PET-MAD-S 1.6 (machine-learned potential) predicts that SiCN2 (Pmn21) has an isotropic shear modulus μ (Hill approximation) of 156.3 GPa, an aggregate Young's modulus Y (VRH) of 374.8 GPa, a frequency of the highest optical mode at Γ in the computed cell of 1178 cm^-1, a CN–SiN mixing energy (Pnnm endmembers as reference) of 229.5 meV per atom, an isotropic Poisson ratio (VRH) of 0.199 and a polycrystalline P-wave velocity of 11.45 km s⁻¹.
PET-OMat-S (machine-learned potential) gives C1 Ta1 Ti1 (#156) (remark: doubtful: the cell is unstable against strain in DFT) an isotropic shear modulus μ (Hill approximation) of 83.24 GPa, an aggregate Young's modulus Y (VRH) of 216.8 GPa, an elastic stiffness coefficient c11 of 375.2 GPa, an elastic stiffness coefficient c12 of 90.19 GPa, an elastic stiffness coefficient c13 of 87.05 GPa and an elastic stiffness coefficient c33 of 363.0 GPa.
PET-OMAD-S (machine-learned potential) predicts that Hf3 N4 Sc2 (#164) has an isotropic shear modulus μ (Hill approximation) of 123.2 GPa, an aggregate Young's modulus Y (VRH) of 305.2 GPa, an elastic stiffness coefficient c11 of 378.9 GPa, an elastic stiffness coefficient c12 of 91.28 GPa, an elastic stiffness coefficient c13 of 113.1 GPa and an elastic stiffness coefficient c33 of 359.0 GPa.
PET-OMat-S (machine-learned potential) predicts that Co1 Ta6 W5 (#71) has an isotropic shear modulus μ (Hill approximation) of 81.61 GPa, an aggregate Young's modulus Y (VRH) of 219.0 GPa, a frequency of the highest optical mode at Γ in the computed cell of 196.0 cm^-1, an isotropic Poisson ratio (VRH) of 0.342, a polycrystalline P-wave velocity of 4.452 km s⁻¹ and an aggregate shear-wave velocity V_S of 2.184 km s⁻¹.